K2Sn(NH2)6(11-20) (R-3, #148), top layer H, then H, H, N, H, H, 2 N and H by r2SCAN => calculated surface electronic gap 2.75 eV